* Ga4STe3 (P3m1), -2% biaxial strain in the (0001) plane: PET-OMat-S+D3(BJ) (machine-learned potential) lowest zone-centre optic mode frequency (negative when imaginary) 18.52 1/cm
* Cu2SeTe (P-6m2), +0.8% uniaxial strain along [0001]: GGA-PBEsol lowest zone-centre optic mode frequency (negative when imaginary) 91.64 1/cm
* AlFeO6Sb2 (C2/m): MACE-MPA-0 (machine-learned potential) lowest zone-centre optic mode frequency (negative when imaginary) -269.2 1/cm
* HgSO4 (mercuric sulfate) (F-43m): PBEsol+U lowest zone-centre optic mode frequency (negative when imaginary) -146.6 1/cm, mean clamped-ion dielectric constant 2.330